Calculated properties

- monoclinic CaGe3S4 (Pm, monoclinic), -2.4% biaxial strain in the (010) plane: r2SCANh calculated band gap 0.95 eV
- Cs2GeF2Cl4 (I4/mmm): LDA volume 24.5 Å³ per atom
- monteponite (cadmium oxide), +1.6% biaxial strain in the (001) plane, other dimensions held: HISS (remark: doubtful) calculated smallest direct gap 3.151 eV [experimental value: unstrained CdO (Fm-3m): smallest direct gap 2.35 eV (295 K)]
- hexagonal ScNi3B2 (P6/mmm, hexagonal): r2SCAN+rVV10 density of states within about 0.4 eV of the Fermi level 0.533 states/eV per atom